Simulation summary

Cs₃ReO₄ in Imm2 by HSE06 -> computed largest energy gap near the Fermi level 2.988 eV, computed HOMO-LUMO gap 2.988 eV